DFT results

Formula  Symmetry  Case  Functional  Surface energy σ [J/m2]
Ru2HfSi  Fm-3m  (210) surface  r2SCAN  2.70
Nb₆CuTe(312) surface  Pm3̄, No. 200  -  r2SCAN  1.91